Relaxed structures from a DFT study of a Ga vacancy near the interface of Al2O3 on As-terminated In0.5Ga0.5As(001)

They can include metastable forms and reference structures, such as a clean host or a free molecule. Learned potentials proposed many of the starting structures, and made any amorphous part.

A periodic cell (Al58As56Ga23H4In24O81, charge -2, net moment 1 μB), relaxed in r2SCAN:
246
Lattice="11.849 0 0 0 11.7451 0 -0.5169 -0.4714 31.2563" pbc="T T T"
As 4.076 4.781 0.158
As 0.995 0.734 0.28
As 8.438 1.859 0.345
H 5.287 5.687 0.3
As 8.198 7.723 0.285
As 10.775 4.904 0.426
As 0.777 6.588 0.497
As 3.592 9.431 0.629
As 9.744 9.646 0.629
In 6.016 2.789 1.293
In 5.923 8.772 1.543
In 0.034 2.783 1.579
Ga 2.808 11.555 1.616
Ga 8.806 11.694 1.799
Ga 2.728 5.815 1.902
Ga 9.099 5.945 1.894
In -0.016 8.662 1.908
As 4.328 1.405 2.925
As 7.475 4.35 2.995
As 10.289 1.392 3.224
As 4.331 7.256 3.182
As 7.415 10.201 3.223
As 1.547 4.176 3.28
As 1.556 10.192 3.313
As 10.266 7.318 3.517
In 5.815 0.002 4.597
Ga 3.049 2.803 4.609
Ga 8.83 2.879 4.559
In 5.902 5.733 4.61
Ga 2.974 8.713 4.683
In -0.03 -0.066 4.755
In 0.021 5.699 4.783
Ga 8.801 8.794 4.779
As 1.652 1.397 6.142
As 7.472 1.426 6.082
As 4.344 4.279 6.137
As 7.435 7.256 6.145
As 4.301 10.242 6.138
As 10.16 4.292 6.157
As 1.611 7.257 6.166
As 10.203 10.233 6.214
Ga 2.968 -0.054 7.644
Ga 8.843 -0.01 7.595
In -0.003 2.859 7.582
In 5.934 2.859 7.643
Ga 2.969 5.777 7.581
Ga 8.838 5.827 7.609
In -0.008 8.737 7.633
In 5.887 8.766 7.619
As 4.331 1.413 9.136
As 10.232 1.419 9.067
As 1.579 4.359 9.055
As 7.494 4.379 9.114
As 4.301 7.254 9.057
As 10.211 7.286 9.095
As 1.585 10.236 9.098
As 7.506 10.253 9.067
Ga 8.908 2.922 10.533
In -0.029 5.807 10.546
Ga 2.951 8.722 10.518
In -0.008 -0.015 10.566
In 5.973 -0.031 10.599
Ga 2.943 2.926 10.555
In 5.857 5.82 10.596
Ga 8.865 8.805 10.556
As 1.565 1.496 12.009
As 7.549 1.522 12.04
As 1.544 7.311 11.994
As 7.471 7.326 12.008
As 4.368 10.157 11.955
As 10.238 10.283 12.042
As 10.294 4.3 12.056
As 4.252 4.387 12.097
Ga 3.088 0.023 13.298
Ga 8.867 5.82 13.372
Ga 8.941 0.101 13.507
In -0.041 8.76 13.496
In 5.806 2.813 13.557
Ga 2.749 5.81 13.551
In 5.947 8.812 13.58
In 0.144 3.011 13.673
As 1.659 10.343 14.727
As 4.11 1.453 14.936
As 7.532 4.37 14.924
As 10.126 7.273 14.888
As 7.638 10.367 14.937
As 4.185 7.293 14.975
As 10.372 1.507 15.143
As 1.705 4.373 15.271
In 5.752 -0.073 16.24
In 6.245 6.238 16.173
Ga 2.957 9 16.331
In -0.15 5.838 16.392
Ga 9.043 8.886 16.434
In 0.177 -0.148 16.471
Ga 8.904 3.035 16.514
As 0.921 8.031 17.485
As 6.876 8.291 17.503
H 8.557 0.454 17.74
As 7.432 1.462 17.683
As 10.953 9.64 17.971
As 4.187 10.405 18.031
As 2.429 0.498 18.107
As 4.006 2.413 18.071
As 10.042 4.608 18.212
H 1.33 7.766 18.922
Al 2.797 3.738 19.519
O 1.265 4.573 19.742
O 6.791 5.836 19.724
O 9.486 11.391 19.748
Al -0.278 3.616 19.848
O -0.074 1.807 19.897
Al 8.553 5.673 19.941
Al 6.831 7.793 19.867
Al 7.385 1.737 20.12
Al 1.516 0.945 20.322
O 6.776 9.539 20.267
O 3.719 5.062 20.399
O 8.666 7.432 20.428
Al 10.304 0.938 20.49
O 9.072 2.265 20.49
Al 8.164 10.613 20.512
Al 4.399 1.984 20.643
Al 5.419 10.767 20.613
O 6.054 2.809 20.653
O 6.964 0.146 20.79
Al 5.388 5.636 20.782
O 4.301 0.316 20.861
O 2.462 2.431 20.908
Al 2.022 5.769 20.986
O 5.324 7.398 20.996
O 0.942 -0.204 21.446
O 2.528 7.432 21.397
O 11.061 3.737 21.578
O 8.657 4.901 21.573
O 0.276 6.298 21.564
Al 9.701 8.202 21.697
O 11.402 8.788 21.897
O 8.991 9.84 21.89
Al 9.228 3.249 21.994
Al 4.06 8.185 21.995
O 4.62 9.873 22.02
O 10.359 0.685 22.286
O 6.154 5.092 22.344
Al 6.086 3.286 22.42
Al 0.964 7.734 22.403
O 4.348 2.715 22.454
O 1.924 4.722 22.463
Al 0.479 10.272 22.471
O 7.691 2.481 22.621
Al 0.114 4.887 22.598
Al 2.606 3.12 22.686
Al 7.815 5.845 22.897
O 9.163 7.11 23.007
O 1.778 9.282 23.07
Al 9.58 10.826 23.235
Al 11.286 1.797 23.332
O 1.084 2.458 23.33
Al 4.646 10.949 23.503
O 9.963 2.932 23.664
O 3.994 7.622 23.712
O 5.763 0.709 23.755
O 11.24 10.662 23.873
O 8.334 0.011 24.037
Al 7.324 1.474 24.044
O 3.402 0.499 24.084
O 1.151 7.149 24.084
O 6.97 7.01 24.209
O 6.047 3.097 24.292
O 11.322 5.096 24.264
O 5.992 9.985 24.341
Al 4.528 1.919 24.413
O 8.205 4.808 24.366
O 8.891 9.402 24.526
O 3.12 3.261 24.597
Al 8.665 7.676 24.632
Al 2.473 8.465 24.561
Al 5.288 7.112 24.779
O 3.621 9.927 24.815
Al 9.847 4.237 24.863
O -0.147 1.364 25.014
Al 7.558 10.424 24.958
Al 6.599 4.546 25.124
Al 1.401 2.391 25.178
O 5.044 5.406 25.281
Al 0.747 5.899 25.319
Al -0.259 -0.316 25.422
Al 2.891 -0.32 25.632
Al 3.514 4.566 25.796
O 7.734 1.601 25.869
O 2.429 5.883 25.931
Al 5.167 9.814 25.948
O 9.424 6.936 25.976
O 1.234 10.732 25.955
O 2.329 1.296 26.241
O 0.864 3.756 26.159
O 4.825 1.994 26.268
O 5.208 8.05 26.282
O 2.108 8.414 26.315
O 9.746 3.405 26.413
O 10.186 -0.002 26.483
Al 9.384 1.616 26.602
O 6.952 10.216 26.591
O 6.761 4.031 26.774
O 0.202 6.643 26.841
O 4.294 11.109 26.827
Al 6.428 2.276 26.879
Al 10.523 7.483 27.204
O 11.041 9.198 27.247
Al 1.031 9.536 27.349
O 3.313 3.835 27.448
Al 3.35 2.019 27.507
Al 2.026 6.955 27.456
Al 1.014 3.677 27.925
Al 5.111 7.597 28.02
Al 10.482 10.758 27.982
O 3.721 6.534 28.222
Al 9.582 3.683 28.26
Al 6.661 4.831 28.347
Al 7.538 10.012 28.259
O 9.236 1.921 28.351
O 6.497 6.566 28.417
O 8.262 8.468 28.407
O 0.31 11.093 28.393
O 6.746 2.041 28.585
O 1.683 2.107 28.558
O 11.245 4.08 28.628
Al 4.623 11.215 28.598
O 1.551 5.302 28.677
O 1.667 8.422 28.663
O 4.608 9.151 28.718
O 8.912 11.09 28.69
O 8.371 4.889 28.772
O 10.256 6.737 28.818
O 4.294 1.325 28.859
Al 3.486 4.921 28.973
O 6.407 11.186 29.007
O 5.258 4.131 29.122
Al 8.357 6.854 29.093
O 2.84 11.002 29.104
Al 1.428 0.436 29.321
Al 7.9 0.786 29.266
Al -0.219 5.676 29.405
Al 2.976 9.252 29.554
Al 5.395 2.419 29.749
H 9.612 9.414 30.45

A periodic cell (Al58As56Ga23H4In24O81, net moment 1 μB), relaxed in r2SCAN:
246
Lattice="11.849 0 0 0 11.7451 0 -0.5169 -0.4714 31.2563" pbc="T T T"
As 0.951 0.785 0.246
As 7.926 2.089 0.194
As 4.17 4.768 0.225
H 5.28 5.804 0.318
As 8.147 7.794 0.262
As 10.789 5.007 0.418
As 0.81 6.674 0.498
As 3.525 9.44 0.648
As 9.645 9.76 0.616
In 0.04 2.864 1.536
In 5.858 8.805 1.548
Ga 2.72 11.567 1.597
Ga 8.573 0.086 1.723
In 5.785 3.042 1.68
Ga 2.71 5.83 1.926
Ga 9.078 6.055 1.864
In 11.758 8.742 1.891
As 4.181 1.406 3.014
As 10.151 1.495 3.073
As 7.477 4.512 3.098
As 4.274 7.299 3.197
As 7.322 10.265 3.204
As 1.493 4.218 3.296
As 1.477 10.249 3.313
As 10.221 7.395 3.516
In 5.746 0.033 4.636
Ga 8.781 2.937 4.565
In 11.674 0.015 4.653
Ga 2.936 2.838 4.672
In 5.825 5.832 4.688
Ga 2.895 8.758 4.68
In -0.039 5.758 4.778
Ga 8.741 8.87 4.765
As 1.511 1.421 6.13
As 7.416 1.479 6.075
As 4.218 10.275 6.145
As 4.268 4.323 6.155
As 10.111 4.343 6.156
As 1.547 7.303 6.169
As 7.386 7.346 6.165
As 10.137 10.31 6.191
Ga 2.863 -0.022 7.623
Ga 8.776 0.043 7.595
In -0.075 2.911 7.601
In 5.873 2.905 7.642
Ga 2.902 5.827 7.594
Ga 8.779 5.878 7.602
In -0.078 8.797 7.61
In 5.817 8.828 7.638
As 4.254 1.443 9.101
As 10.162 1.462 9.072
As 1.52 4.4 9.062
As 7.435 4.423 9.101
As 4.239 7.304 9.067
As 10.153 7.337 9.079
As 1.512 10.272 9.098
As 7.441 10.308 9.072
Ga 2.893 2.949 10.533
Ga 8.841 2.967 10.524
In -0.094 5.854 10.535
Ga 2.881 8.767 10.522
Ga 8.8 8.843 10.545
In -0.081 0.016 10.559
In 5.892 0.019 10.587
In 5.809 5.867 10.582
As 1.489 1.549 11.994
As 7.486 1.553 12.03
As 10.225 4.342 12.039
As 1.485 7.342 11.987
As 7.418 7.361 12.005
As 4.304 10.212 11.967
As 10.167 10.315 12.033
As 4.192 4.426 12.07
Ga 2.912 0.024 13.279
Ga 8.819 5.856 13.372
Ga 8.885 0.135 13.505
In 5.824 2.966 13.518
Ga 2.697 5.834 13.53
In -0.115 8.779 13.471
In 5.887 8.836 13.569
In 0.055 3.048 13.656
As 1.565 10.349 14.729
As 4.372 1.244 14.797
As 4.138 7.305 14.946
As 10.118 7.259 14.888
As 7.626 10.348 14.914
As 7.512 4.415 14.965
As 10.319 1.517 15.136
As 1.683 4.354 15.219
In 6.187 6.276 16.182
Ga 2.91 9.005 16.285
In 5.826 -0.222 16.434
In -0.153 5.814 16.402
Ga 9.036 8.862 16.431
In 0.104 -0.145 16.489
Ga 8.872 3.024 16.531
As 0.903 8.021 17.463
As 6.866 8.31 17.508
H 8.608 0.471 17.776
As 7.447 1.44 17.755
As 3.985 2.394 17.985
As 10.927 9.614 17.977
As 4.083 10.347 18.033
As 2.398 0.489 18.062
As 10.056 4.573 18.205
H 1.339 7.772 18.894
Al 2.824 3.73 19.479
O 1.295 4.557 19.732
O 6.816 5.832 19.709
O 9.529 11.373 19.747
Al -0.246 3.599 19.849
O -0.032 1.792 19.9
Al 8.576 5.658 19.925
Al 6.862 7.784 19.87
Al 7.434 1.721 20.209
Al 1.551 0.924 20.3
O 6.816 9.539 20.259
O 3.757 5.035 20.377
O 8.701 7.414 20.414
Al 10.355 0.913 20.496
O 9.135 2.248 20.488
Al 8.223 10.589 20.528
Al 4.427 1.964 20.605
O 6.065 2.793 20.638
O 4.358 0.288 20.727
Al 5.506 10.763 20.685
Al 5.418 5.627 20.775
O 7.036 0.122 20.878
O 2.525 2.406 20.869
Al 2.063 5.741 20.986
O 5.363 7.392 21.002
O 1.006 -0.242 21.418
O 2.575 7.401 21.402
O 8.686 4.878 21.548
O 11.101 3.73 21.577
O 0.322 6.274 21.573
Al 9.759 8.162 21.685
O 11.458 8.761 21.897
O 9.048 9.793 21.885
Al 9.281 3.24 21.986
Al 4.095 8.175 22.004
O 4.664 9.873 22.042
O 10.416 0.644 22.285
O 6.186 5.069 22.333
Al 6.107 3.265 22.412
Al 1.015 7.706 22.412
O 4.38 2.654 22.453
O 1.965 4.679 22.453
Al 0.545 10.246 22.461
O 7.719 2.446 22.562
Al 0.162 4.864 22.605
Al 2.641 3.078 22.68
Al 7.859 5.818 22.878
O 9.208 7.073 22.995
O 1.84 9.252 23.072
Al 9.646 10.767 23.233
Al 11.324 1.758 23.344
O 1.131 2.395 23.329
Al 4.696 10.899 23.55
O 5.813 0.666 23.737
O 9.998 2.899 23.656
O 4.042 7.606 23.718
O 11.307 10.632 23.868
O 8.378 -0.056 24
Al 7.391 1.417 23.982
O 3.45 0.447 24.093
O 1.198 7.121 24.098
O 7.019 6.958 24.227
O 6.093 3.072 24.28
O 8.256 4.771 24.334
O 11.385 5.051 24.278
Al 4.568 1.878 24.385
O 6.044 9.931 24.361
O 8.955 9.349 24.531
O 3.156 3.219 24.592
Al 8.729 7.624 24.632
Al 2.521 8.435 24.572
Al 5.331 7.092 24.787
O 3.675 9.886 24.843
Al 9.891 4.212 24.859
O -0.121 1.337 25.036
Al 7.619 10.373 24.955
Al 6.638 4.554 25.082
Al 1.454 2.347 25.19
O 5.069 5.383 25.253
Al 0.793 5.876 25.336
Al -0.206 -0.355 25.423
Al 2.942 -0.361 25.652
O 7.839 1.597 25.779
Al 3.562 4.523 25.789
O 2.471 5.833 25.956
O 9.501 6.87 25.964
Al 5.228 9.773 25.975
O 1.284 10.684 25.96
O 4.871 1.927 26.228
O 0.926 3.694 26.194
O 2.38 1.25 26.259
O 5.259 8.01 26.309
O 2.16 8.363 26.328
O 9.803 3.381 26.412
O 10.23 -0.058 26.481
Al 9.465 1.585 26.569
O 7.018 10.19 26.594
Al 6.494 2.264 26.724
O 6.789 4.028 26.733
O 0.258 6.588 26.883
O 4.345 11.062 26.853
Al 10.568 7.435 27.216
O 11.089 9.149 27.259
Al 1.077 9.482 27.35
O 3.442 3.783 27.444
Al 3.436 1.968 27.508
Al 2.084 6.905 27.475
Al 1.046 3.612 27.954
Al 5.152 7.548 28.046
Al 10.538 10.716 27.983
Al 9.63 3.641 28.245
O 9.313 1.868 28.339
Al 6.708 4.775 28.334
O 3.776 6.465 28.264
Al 7.599 9.958 28.257
O 6.83 1.943 28.388
O 6.538 6.51 28.436
O 8.32 8.412 28.379
O 0.365 11.049 28.397
O 1.77 2.068 28.575
Al 4.68 11.161 28.62
O 11.284 4.027 28.655
O 1.623 5.204 28.724
O 1.716 8.374 28.672
O 8.969 11.048 28.713
O 8.414 4.833 28.767
O 10.288 6.688 28.827
O 4.645 9.099 28.756
O 4.379 1.277 28.886
Al 3.555 4.825 28.968
O 6.468 11.121 29.015
Al 8.393 6.806 29.085
O 2.892 10.974 29.128
Al 7.941 0.752 29.177
O 5.367 4.02 29.184
Al 1.477 0.402 29.315
Al -0.186 5.628 29.417
Al 3.005 9.221 29.567
Al 5.615 2.284 29.665
H 9.564 9.455 30.442

A periodic cell (Al58As56Ga23H4In24O81, charge -2, net moment 1 μB), relaxed in r2SCAN:
246
Lattice="11.849 0 0 0 11.7451 0 -0.5169 -0.4714 31.2563" pbc="T T T"
As 7.892 2.097 0.134
As 4.146 4.811 0.218
As 8.124 7.859 0.244
As 0.898 0.777 0.252
H 5.252 5.849 0.324
As 10.706 4.998 0.44
As 0.73 6.66 0.498
As 3.456 9.433 0.637
As 9.627 9.819 0.596
In -0.004 2.87 1.548
In 5.807 8.839 1.538
In 5.77 3.053 1.648
Ga 2.673 11.57 1.604
Ga 8.537 0.119 1.715
Ga 2.668 5.851 1.916
Ga 9.04 6.085 1.876
In 11.734 8.764 1.874
As 4.156 1.427 3.005
As 10.112 1.51 3.09
As 7.436 4.534 3.101
As 4.24 7.319 3.201
As 7.289 10.291 3.201
As 1.465 4.236 3.298
As 1.443 10.26 3.332
As 10.187 7.438 3.517
In 5.723 0.063 4.646
Ga 8.753 2.966 4.582
In 11.646 0.035 4.676
Ga 2.916 2.861 4.681
In 5.789 5.853 4.704
Ga 2.875 8.777 4.702
In -0.068 5.789 4.78
Ga 8.711 8.9 4.784
As 1.495 1.444 6.145
As 7.398 1.502 6.094
As 4.249 4.335 6.179
As 10.096 4.366 6.169
As 1.528 7.318 6.185
As 7.362 7.365 6.182
As 4.209 10.294 6.163
As 10.114 10.329 6.217
Ga 8.766 0.07 7.631
In -0.085 2.938 7.635
Ga 2.882 5.843 7.628
Ga 8.761 5.896 7.631
In -0.087 8.818 7.642
Ga 2.86 0.004 7.65
In 5.864 2.925 7.68
In 5.809 8.851 7.682
As 4.25 1.461 9.136
As 10.158 1.486 9.109
As 1.504 4.424 9.106
As 7.435 4.436 9.14
As 4.228 7.312 9.095
As 10.147 7.349 9.101
As 1.51 10.294 9.119
As 7.441 10.336 9.11
In 5.894 0.043 10.649
In -0.06 0.053 10.602
Ga 2.896 2.978 10.587
Ga 8.843 2.982 10.597
In -0.122 5.87 10.6
In 5.793 5.869 10.632
Ga 2.883 8.789 10.563
Ga 8.816 8.866 10.584
As 1.533 1.546 12.043
As 1.47 7.368 12.025
As 7.432 7.371 12.012
As 4.314 10.209 11.997
As 7.483 1.58 12.098
As 4.222 4.407 12.134
As 10.223 4.357 12.127
As 10.215 10.322 12.069
Ga 3.049 0.074 13.359
Ga 8.936 0.155 13.524
Ga 8.765 5.873 13.452
Ga 2.724 5.87 13.55
In -0.059 8.834 13.583
In 5.918 8.821 13.598
In 5.8 2.893 13.685
In 0.112 3.047 13.717
As 1.642 10.421 14.825
As 4.157 7.334 14.929
As 10.071 7.316 14.926
As 7.601 10.405 14.907
As 4.069 1.494 15.02
As 7.422 4.535 15.071
As 10.359 1.532 15.166
As 1.691 4.444 15.289
In 5.777 -0.008 16.25
In -0.146 5.918 16.411
Ga 2.998 9.013 16.353
Ga 8.963 8.964 16.411
Ga 8.903 3.119 16.468
In 0.189 -0.048 16.625
In 5.642 5.909 16.583
As 0.928 8.095 17.506
As 6.757 8.151 17.547
As 7.46 1.544 17.631
H 8.593 0.545 17.73
As 4.857 9.861 17.936
As 10.888 9.644 17.972
As 10.188 4.581 18.213
As 2.361 0.165 18.272
As 4.04 1.937 18.359
Al 3.128 4.01 18.952
H 1.275 7.795 18.951
O 1.519 4.425 19.64
O 6.983 5.741 19.698
O 9.567 11.372 19.683
O -0.053 1.798 19.813
Al -0.092 3.592 19.846
Al 8.74 5.619 19.921
Al 6.935 7.702 19.921
Al 7.337 1.752 20.058
O 3.908 5.047 20.201
Al 1.43 0.852 20.361
Al 10.314 0.986 20.36
O 9.038 2.263 20.417
O 8.771 7.382 20.414
O 6.915 9.426 20.36
Al 8.245 10.572 20.413
O 7.017 0.085 20.574
Al 5.51 10.627 20.6
O 6.009 2.748 20.715
Al 5.561 5.496 20.705
Al 4.292 1.835 20.897
Al 2.2 5.609 20.932
O 5.46 7.245 21.009
O 2.444 1.993 21.304
O 2.605 7.309 21.31
O 0.642 -0.305 21.366
O 4.621 0.211 21.445
O 8.855 4.807 21.528
O 11.216 3.544 21.61
O 0.435 6.035 21.578
Al 9.657 8.181 21.763
O 11.398 8.567 21.841
Al 4.132 8.023 21.939
O 4.626 9.681 21.889
O 9.08 9.887 21.862
Al 9.313 3.128 21.997
O 10.313 0.875 22.204
O 6.295 5.013 22.308
Al 1.025 7.581 22.292
O 2.259 4.688 22.425
Al 0.404 10.098 22.37
Al 6.148 3.22 22.484
O 7.758 2.42 22.635
O 4.417 2.729 22.581
Al 0.395 4.641 22.713
Al 2.665 3.035 22.781
Al 7.948 5.653 22.797
O 1.786 9.225 22.912
O 8.957 7.105 23.016
Al 9.662 11.108 22.976
Al 11.389 1.944 23.195
Al 4.649 11.086 23.201
O 0.974 2.951 23.455
O 10.027 2.926 23.741
O 3.978 7.576 23.689
O 11.139 10.542 23.739
O 5.835 0.763 23.852
O 8.381 -0.091 23.993
O 1.172 7.199 24.036
O 3.415 0.566 24.055
Al 7.432 1.425 24.061
O 5.964 9.999 24.155
O 8.307 4.763 24.304
O 11.409 5.123 24.295
O 6.121 3.186 24.375
Al 4.586 1.942 24.453
Al 2.478 8.516 24.46
O 0.189 1.128 24.624
O 6.867 6.685 24.553
O 3.092 3.171 24.681
O 3.595 9.954 24.694
Al 8.564 7.444 24.755
O 8.78 9.127 24.751
Al 7.553 10.285 24.813
Al 9.923 4.293 24.905
Al 5.147 7.052 24.865
Al 6.616 4.796 25.061
Al 1.43 2.318 25.244
Al -0.225 11.332 25.238
O 4.885 5.366 25.332
Al 0.665 6.109 25.304
Al 2.902 -0.335 25.564
O 7.858 1.644 25.809
Al 3.429 4.506 25.834
Al 5.144 9.852 25.771
O 1.238 10.64 25.851
O 2.266 5.757 25.976
O 9.513 6.68 25.984
O 2.143 8.344 26.245
O 2.348 1.202 26.323
O 4.846 1.996 26.281
O 0.757 3.462 26.338
O 5.13 8.106 26.279
O 10.37 0.15 26.394
O 9.772 3.463 26.465
O 6.894 10.237 26.456
Al 9.451 1.687 26.606
Al 6.487 2.426 26.64
O 6.795 4.184 26.712
O 4.269 11.043 26.789
O 0.178 6.714 26.91
Al 10.437 7.52 27.226
O 11.037 9.225 27.157
Al 1.047 9.48 27.257
Al 2.028 6.923 27.445
Al 3.402 1.962 27.535
O 3.335 3.783 27.492
Al 10.562 10.822 27.858
Al 0.992 3.579 28.041
Al 5.077 7.622 28.007
Al 7.597 9.983 28.055
O 3.728 6.49 28.211
O 8.373 8.429 28.201
O 6.818 2.024 28.313
Al 9.588 3.715 28.29
Al 6.665 4.876 28.32
O 9.298 1.924 28.378
O 6.482 6.615 28.432
O 0.375 11.057 28.36
Al 4.667 11.149 28.546
O 8.95 11.1 28.51
O 1.693 8.417 28.612
O 1.762 2.067 28.675
O 11.239 4.081 28.741
O 1.57 5.25 28.73
O 8.364 4.923 28.794
O 4.603 9.141 28.782
O 4.387 1.272 28.876
O 10.257 6.765 28.857
O 6.482 11.128 28.901
Al 3.508 4.865 28.961
Al 7.887 0.767 29.074
Al 8.361 6.877 29.07
O 2.887 11.009 29.143
O 5.334 4.074 29.155
Al 1.459 0.394 29.321
Al -0.19 5.716 29.376
Al 5.611 2.324 29.592
Al 2.956 9.263 29.553
H 9.513 9.55 30.414

A periodic cell (Al58As56Ga23H4In24O81, charge +1), relaxed in r2SCAN:
246
Lattice="11.849 0 0 0 11.7451 0 -0.5169 -0.4714 31.2563" pbc="T T T"
As 7.933 2.087 0.201
As 4.163 4.759 0.212
As 0.951 0.768 0.254
H 5.265 5.8 0.328
As 8.16 7.783 0.259
As 10.731 4.96 0.409
As 0.754 6.616 0.464
As 9.644 9.755 0.615
As 3.556 9.481 0.671
In 0.018 2.849 1.541
In 5.895 8.81 1.526
Ga 2.709 11.588 1.644
Ga 8.569 0.079 1.718
In 5.777 3.035 1.656
Ga 2.671 5.803 1.888
Ga 9.07 6.036 1.876
In 11.761 8.716 1.857
As 4.175 1.419 3.023
As 10.132 1.492 3.079
As 7.452 4.508 3.09
As 4.228 7.308 3.142
As 7.318 10.268 3.209
As 1.474 4.211 3.291
As 1.449 10.234 3.311
As 10.217 7.398 3.508
In 5.732 0.029 4.636
Ga 8.759 2.941 4.566
In 11.655 0.012 4.651
Ga 2.92 2.847 4.676
In 5.801 5.845 4.657
Ga 2.876 8.749 4.673
In -0.054 5.757 4.77
Ga 8.737 8.872 4.758
As 1.498 1.419 6.124
As 7.399 1.478 6.07
As 4.252 4.343 6.143
As 10.097 4.344 6.149
As 7.369 7.344 6.141
As 4.198 10.27 6.134
As 1.532 7.297 6.166
As 10.122 10.311 6.193
Ga 2.849 -0.024 7.621
Ga 8.759 0.047 7.596
In -0.089 2.91 7.596
In 5.858 2.914 7.63
Ga 2.89 5.836 7.601
Ga 8.761 5.88 7.595
In -0.092 8.796 7.604
In 5.805 8.825 7.625
As 4.242 1.449 9.087
As 10.148 1.461 9.069
As 1.506 4.398 9.055
As 7.42 4.425 9.088
As 4.234 7.312 9.066
As 10.136 7.339 9.07
As 1.497 10.267 9.091
As 7.428 10.3 9.062
Ga 2.881 2.95 10.534
Ga 8.824 2.972 10.519
In -0.106 5.854 10.529
Ga 2.87 8.777 10.527
In -0.096 0.011 10.554
In 5.877 0.018 10.577
In 5.802 5.87 10.579
Ga 8.786 8.841 10.551
As 1.481 1.539 11.981
As 7.482 1.537 12.015
As 10.207 4.348 12.025
As 1.473 7.342 11.976
As 7.41 7.356 12.005
As 4.307 10.214 11.967
As 10.158 10.31 12.029
As 4.193 4.42 12.059
Ga 2.925 0.05 13.299
Ga 8.809 5.85 13.386
Ga 8.878 0.133 13.513
In 5.807 2.942 13.526
Ga 2.7 5.833 13.517
In -0.117 8.781 13.472
In 0.025 3.026 13.633
In 5.871 8.827 13.573
As 1.562 10.354 14.715
As 4.327 1.294 14.832
As 4.129 7.295 14.944
As 10.11 7.269 14.881
As 7.613 10.339 14.901
As 7.503 4.399 14.963
As 10.31 1.508 15.137
As 1.636 4.362 15.172
In 6.182 6.268 16.18
Ga 2.902 9.009 16.269
In 5.796 -0.204 16.423
In -0.175 5.816 16.426
Ga 9.03 8.868 16.443
In 0.112 -0.145 16.493
Ga 8.859 3.008 16.538
As 0.9 8.021 17.457
As 6.854 8.309 17.503
H 8.604 0.447 17.77
As 7.444 1.418 17.766
As 3.978 2.4 17.976
As 10.926 9.614 17.978
As 4.066 10.34 18.016
As 2.395 0.491 18.059
As 10.051 4.558 18.207
H 1.341 7.775 18.886
Al 2.83 3.733 19.484
O 1.3 4.56 19.734
O 6.819 5.84 19.708
O 9.542 11.373 19.743
O -0.023 1.794 19.9
Al -0.237 3.599 19.854
Al 8.578 5.66 19.927
Al 6.866 7.788 19.873
Al 7.445 1.719 20.23
Al 1.556 0.924 20.3
O 6.826 9.545 20.251
O 3.764 5.037 20.379
O 8.709 7.418 20.407
Al 10.366 0.913 20.497
O 9.148 2.25 20.486
Al 8.241 10.588 20.53
Al 4.436 1.962 20.604
O 6.07 2.793 20.635
O 4.379 0.284 20.688
Al 5.534 10.769 20.71
Al 5.422 5.633 20.777
O 7.058 0.12 20.904
O 2.535 2.402 20.868
Al 2.07 5.743 20.991
O 5.37 7.399 21.006
O 1.016 -0.246 21.414
O 2.583 7.402 21.408
O 8.691 4.878 21.545
O 11.108 3.732 21.579
O 0.331 6.273 21.581
Al 9.771 8.159 21.683
O 11.469 8.76 21.899
O 9.061 9.79 21.885
Al 9.291 3.241 21.986
Al 4.101 8.181 22.01
O 4.676 9.88 22.05
O 10.426 0.643 22.285
O 6.192 5.07 22.332
Al 6.112 3.266 22.41
Al 1.023 7.705 22.421
O 4.389 2.645 22.452
O 1.975 4.676 22.456
Al 0.556 10.245 22.462
O 7.725 2.443 22.552
Al 0.172 4.862 22.611
Al 2.65 3.074 22.682
Al 7.866 5.817 22.878
O 9.214 7.072 22.99
O 1.851 9.252 23.077
Al 9.656 10.763 23.235
Al 11.331 1.755 23.347
O 1.139 2.391 23.33
Al 4.707 10.897 23.563
O 5.825 0.663 23.738
O 10.005 2.898 23.657
O 4.05 7.609 23.723
O 11.318 10.633 23.869
O 8.39 -0.057 24
Al 7.404 1.416 23.979
O 3.461 0.444 24.098
O 1.201 7.124 24.111
O 7.028 6.955 24.229
O 6.103 3.071 24.278
O 8.265 4.769 24.332
O 11.396 5.048 24.285
Al 4.58 1.875 24.384
O 6.055 9.928 24.368
O 8.965 9.35 24.532
O 3.167 3.215 24.592
Al 8.737 7.624 24.626
Al 2.53 8.436 24.578
Al 5.341 7.094 24.79
Al 9.899 4.211 24.861
O 3.686 9.885 24.852
O -0.114 1.339 25.04
Al 7.63 10.375 24.958
Al 6.646 4.555 25.079
Al 1.464 2.345 25.191
O 5.078 5.384 25.253
Al 0.8 5.873 25.346
Al -0.195 -0.356 25.424
Al 2.951 -0.363 25.657
O 7.856 1.599 25.776
Al 3.573 4.521 25.785
O 2.481 5.832 25.958
O 9.516 6.871 25.955
Al 5.239 9.775 25.982
O 1.293 10.682 25.967
O 4.886 1.917 26.228
O 0.942 3.693 26.198
O 2.389 1.248 26.263
O 5.272 8.011 26.315
O 2.171 8.362 26.335
O 9.818 3.385 26.416
O 10.245 -0.056 26.488
Al 9.482 1.589 26.57
O 7.028 10.199 26.599
Al 6.509 2.262 26.719
O 6.797 4.027 26.731
O 0.268 6.58 26.907
O 4.349 11.055 26.867
Al 10.573 7.445 27.208
O 11.102 9.153 27.26
O 3.459 3.778 27.441
Al 1.089 9.479 27.356
Al 3.453 1.963 27.504
Al 2.112 6.905 27.473
Al 1.064 3.603 27.956
Al 5.173 7.547 28.049
Al 10.553 10.72 27.987
O 9.331 1.871 28.343
Al 9.649 3.645 28.25
Al 6.723 4.771 28.331
O 3.798 6.464 28.265
Al 7.612 9.964 28.26
O 6.845 1.944 28.385
O 6.555 6.507 28.437
O 8.326 8.415 28.379
O 0.382 11.043 28.408
O 1.784 2.063 28.584
Al 4.694 11.16 28.63
O 11.305 4.039 28.657
O 1.65 5.206 28.712
O 1.73 8.366 28.681
O 8.984 11.05 28.72
O 8.429 4.837 28.761
O 10.294 6.697 28.817
O 4.66 9.091 28.774
O 4.391 1.275 28.888
Al 3.577 4.822 28.959
O 6.482 11.123 29.025
Al 8.402 6.804 29.071
Al 7.959 0.756 29.175
O 5.382 4.02 29.189
O 2.91 10.968 29.157
Al 1.493 0.398 29.323
Al -0.139 5.665 29.34
Al 3.02 9.211 29.572
Al 5.629 2.282 29.657
H 9.542 9.461 30.437
